DFT results

Crystal; Space group; Method; Unscreened Drude plasma energy [eV]; Lowest plasmon energy ħω_pl [eV]; −ε′/ε″ (633 nm); Solar absorptance at zero transmittance [%]; VLT (10 nm film) [%]; Hyperbolic bandwidth [eV]
hexagonal Sc₃Mg₃Pd₂; P-62m, #189; r²SCAN; 3.39; 11.75; 0.70; 34; 34; 0.00